Computed values

At the DFT (r2SCAN) level, Na2CdSn [P6_3/mmc] shows an incompressibility of 27 GPa.